Computed values

Compound	Symmetry	Method	Calculated band gap [eV]
V₃CrMg₂O₁₁	P1̄	HSE06 hybrid DFT	3.73
Cs3NaSe2	Ibam	HSE06 hybrid DFT	2.78
KCrSnO4	Pm	HSE06 hybrid DFT	4.23
AlZnB	P3̄m1	r2SCAN meta-GGA	0.00